Calculated properties

When C$_{18}$H$_{18}$N$_{4}$NiO$_{6}$ [P$\bar{1}$] is calculated with r2SCAN+rVV10 shifted to the HSE06 gap, the n$_{∞}$ is 1.77, the electronic contribution to the dielectric constant is 3.12, the refractive index at 589 nm is 1.81, the birefringence in the long-wavelength limit is 0.314, the birefringence (λ = 589 nm) is 0.347 and the Abbe number (ν$_{d}$) is 23.
When Sr3NiRu2O9 [P-3m1] is calculated with r2SCAN+U shifted to the HSE06 gap, the n$_{∞}$ is 2.50, the electronic contribution to the dielectric constant is 6.25, the refractive index at 589 nm is 2.74, the birefringence in the long-wavelength limit is 0.004, the birefringence (λ = 589 nm) is 0.000 and the lowest photon energy with direct absorption coefficient α$_{dir}$ ≥ 1 μm⁻¹ is 2.61 eV.
We ran r2SCAN+rVV10 shifted to the HSE06 gap on barium diselenide (BaSe$_{2}$) [I4/mmm] and found that its n$_{∞}$ is 2.32, its electronic contribution to the dielectric constant is 5.40, its refractive index at 589 nm is 2.66, its birefringence in the long-wavelength limit is 0.331, its birefringence (λ = 589 nm) is 0.378 and its lowest photon energy with direct absorption coefficient α$_{dir}$ ≥ 1 μm⁻¹ is 2.08 eV.
When Cs2KAlCl6 [Fm-3m, #225] is calculated with r2SCAN+rVV10 shifted to the HSE06 gap, the n$_{∞}$ is 1.67, the electronic contribution to the dielectric constant is 2.79, the refractive index at 589 nm is 1.69, the Abbe number (ν$_{d}$) is 51, the lowest photon energy with direct absorption coefficient α$_{dir}$ ≥ 1 μm⁻¹ is 6.65 eV and the theoretical absorption threshold measured from the band-gap energy is 0.43 eV.
When Ba$_{2}$SrNpS$_{6}$ [P2$_{1}$/c] is calculated with r2SCAN+rVV10 shifted to the HSE06 gap, the n$_{∞}$ is 2.53, the electronic contribution to the dielectric constant is 6.39, the refractive index at 589 nm is 3.11, the birefringence in the long-wavelength limit is 0.030, the birefringence (λ = 589 nm) is 0.427 and the lowest photon energy with direct absorption coefficient α$_{dir}$ ≥ 1 μm⁻¹ is 1.85 eV.
When MnPt$_{3}$Se$_{8}$ [R$\bar{3}$m] is calculated with r2SCAN+rVV10 shifted to the HSE06 gap, the n$_{∞}$ is 3.95, the electronic contribution to the dielectric constant is 15.6, the refractive index at 589 nm is 4.32, the birefringence in the long-wavelength limit is 0.634, the birefringence (λ = 589 nm) is 1.263 and the lowest photon energy with direct absorption coefficient α$_{dir}$ ≥ 1 μm⁻¹ is 0.93 eV.
We ran r2SCAN shifted to the HSE06 gap on SrCaCu(PO$_{4}$)$_{2}$ [P$\bar{1}$] and found that its n$_{∞}$ is 1.68, its electronic contribution to the dielectric constant is 2.81, its refractive index at 589 nm is 1.70, its birefringence in the long-wavelength limit is 0.067, its birefringence (λ = 589 nm) is 0.077 and its Abbe number (ν$_{d}$) is 49.
We ran r2SCAN shifted to the HSE06 gap on Al(SO$_{4}$)F [C2/c] and found that its n$_{∞}$ is 1.57, its electronic contribution to the dielectric constant is 2.45, its refractive index at 589 nm is 1.57, its birefringence in the long-wavelength limit is 0.004, its birefringence (λ = 589 nm) is 0.004 and its Abbe number (ν$_{d}$) is 100.
We ran r2SCAN+rVV10 shifted to the HSE06 gap on (NH$_{4}$)$_{3}$P$_{3}$O$_{6}$N$_{3}$H$_{3}$·H$_{2}$O [P2$_{1}$] and found that its n$_{∞}$ is 1.57, its electronic contribution to the dielectric constant is 2.46, its refractive index at 589 nm is 1.58, its birefringence in the long-wavelength limit is 0.011, its birefringence (λ = 589 nm) is 0.011 and its Abbe number (ν$_{d}$) is 74.
When Li2BeSiTe4 [I-4] is calculated with r2SCAN+rVV10 shifted to the HSE06 gap, the n$_{∞}$ is 2.55, the electronic contribution to the dielectric constant is 6.52, the refractive index at 589 nm is 2.78, the birefringence in the long-wavelength limit is 0.017, the birefringence (λ = 589 nm) is 0.038 and the lowest photon energy with direct absorption coefficient α$_{dir}$ ≥ 1 μm⁻¹ is 2.86 eV.
We ran r2SCAN shifted to the HSE06 gap on Bi$_{2}$ZrO$_{5}$ [Pnma] and found that its n$_{∞}$ is 2.53, its electronic contribution to the dielectric constant is 6.39, its refractive index at 589 nm is 2.66, its birefringence in the long-wavelength limit is 0.143, its birefringence (λ = 589 nm) is 0.167 and its lowest photon energy with direct absorption coefficient α$_{dir}$ ≥ 1 μm⁻¹ is 3.10 eV.
We ran r2SCAN+rVV10 shifted to the HSE06 gap on K$_{2}$DyTmSe$_{4}$ [P2/m] and found that its n$_{∞}$ is 2.28, its electronic contribution to the dielectric constant is 5.20, its refractive index at 589 nm is 2.42, its birefringence in the long-wavelength limit is 0.122, its birefringence (λ = 589 nm) is 0.168 and its lowest photon energy with direct absorption coefficient α$_{dir}$ ≥ 1 μm⁻¹ is 3.55 eV.
We ran r2SCAN+U shifted to the HSE06 gap on Mg$_{14}$CoFeO$_{16}$ [P4/mmm] and found that its n$_{∞}$ is 1.75, its electronic contribution to the dielectric constant is 3.05, its refractive index at 589 nm is 1.77, its birefringence in the long-wavelength limit is 0.015, its birefringence (λ = 589 nm) is 0.018 and its Abbe number (ν$_{d}$) is 53.
We ran r2SCAN+U shifted to the HSE06 gap on Na$_{2}$CuFeO$_{4}$ [P2/m] and found that its n$_{∞}$ is 2.25, its electronic contribution to the dielectric constant is 5.05, its refractive index at 589 nm is 2.54, its birefringence in the long-wavelength limit is 0.340, its birefringence (λ = 589 nm) is 0.557 and its lowest photon energy with direct absorption coefficient α$_{dir}$ ≥ 1 μm⁻¹ is 2.55 eV.
When RbSrGeCl5 [C2/c] is calculated with r2SCAN+rVV10 shifted to the HSE06 gap, the n$_{∞}$ is 1.73, the electronic contribution to the dielectric constant is 3.01, the refractive index at 589 nm is 1.77, the birefringence in the long-wavelength limit is 0.069, the birefringence (λ = 589 nm) is 0.080 and the Abbe number (ν$_{d}$) is 26.
We ran r2SCAN+rVV10 shifted to the HSE06 gap on Rb$_{6}$SrBr$_{8}$ [R$\bar{3}$] and found that its n$_{∞}$ is 1.64, its electronic contribution to the dielectric constant is 2.69, its refractive index at 589 nm is 1.66, its birefringence in the long-wavelength limit is 0.001, its birefringence (λ = 589 nm) is 0.001 and its Abbe number (ν$_{d}$) is 38.
We ran r2SCAN shifted to the HSE06 gap on magnesium metaphosphate (MgP$_{2}$O$_{6}$) [C2/c] and found that its n$_{∞}$ is 1.59, its electronic contribution to the dielectric constant is 2.53, its refractive index at 589 nm is 1.60, its birefringence in the long-wavelength limit is 0.025, its birefringence (λ = 589 nm) is 0.026 and its Abbe number (ν$_{d}$) is 90. Experiment gives MgP2O6 (amorphous) a refractive index of 1.4974 (at 546.06 nm, melt-quenched glass).
We ran r2SCAN shifted to the HSE06 gap + spin-orbit coupling on Ba$_{3}$Po$_{2}$Se [P$\bar{3}$m1] and found that its n$_{∞}$ is 2.44, its electronic contribution to the dielectric constant is 5.96, its refractive index at 589 nm is 2.88, its birefringence in the long-wavelength limit is 0.012, its birefringence (λ = 589 nm) is 0.012 and its lowest photon energy with direct absorption coefficient α$_{dir}$ ≥ 1 μm⁻¹ is 1.97 eV.
When Li$_{2}$Co$_{3}$MnO$_{8}$ [C2/m] is calculated with r2SCAN+U shifted to the HSE06 gap, the n$_{∞}$ is 2.43, the electronic contribution to the dielectric constant is 5.90, the refractive index at 589 nm is 2.63, the birefringence in the long-wavelength limit is 0.154, the birefringence (λ = 589 nm) is 0.262 and the lowest photon energy with direct absorption coefficient α$_{dir}$ ≥ 1 μm⁻¹ is 2.62 eV.
We ran r2SCAN+U shifted to the HSE06 gap on SrLaMnTaO$_{6}$ [Pc] and found that its n$_{∞}$ is 2.05, its electronic contribution to the dielectric constant is 4.22, its refractive index at 589 nm is 2.10, its birefringence in the long-wavelength limit is 0.020, its birefringence (λ = 589 nm) is 0.020 and its Abbe number (ν$_{d}$) is 32.
When C$_{20}$H$_{24}$Mo$_{2}$N$_{2}$O$_{8}$ [P$\bar{1}$] is calculated with r2SCAN+rVV10 shifted to the HSE06 gap, the n$_{∞}$ is 1.87, the electronic contribution to the dielectric constant is 3.50, the refractive index at 589 nm is 1.98, the birefringence in the long-wavelength limit is 0.387, the birefringence (λ = 589 nm) is 0.485 and the lowest photon energy with direct absorption coefficient α$_{dir}$ ≥ 1 μm⁻¹ is 2.42 eV.
We ran r2SCAN+rVV10 shifted to the HSE06 gap on Sn$_{2}$(OH)$_{2}$Cl$_{6}$·5H$_{2}$O [C2/c] and found that its n$_{∞}$ is 1.65, its electronic contribution to the dielectric constant is 2.74, its refractive index at 589 nm is 1.68, its birefringence in the long-wavelength limit is 0.035, its birefringence (λ = 589 nm) is 0.038 and its Abbe number (ν$_{d}$) is 41.
When Na$_{4}$CaU$_{3}$N$_{8}$ [R$\bar{3}$m] is calculated with r2SCAN shifted to the HSE06 gap + spin-orbit coupling, the n$_{∞}$ is 2.53, the electronic contribution to the dielectric constant is 6.40, the refractive index at 589 nm is 2.79, the birefringence in the long-wavelength limit is 0.506, the birefringence (λ = 589 nm) is 0.683 and the lowest photon energy with direct absorption coefficient α$_{dir}$ ≥ 1 μm⁻¹ is 2.31 eV.
We ran r2SCAN shifted to the HSE06 gap on PtSnSe [P213] and found that its n$_{∞}$ is 4.50, its electronic contribution to the dielectric constant is 20.3, its refractive index at 589 nm is 4.71, its lowest photon energy with direct absorption coefficient α$_{dir}$ ≥ 1 μm⁻¹ is 1.10 eV, its theoretical absorption threshold measured from the band-gap energy is 0.33 eV and its lowest photon energy with direct absorption coefficient α$_{dir}$ ≥ 10 μm⁻¹ is 1.39 eV.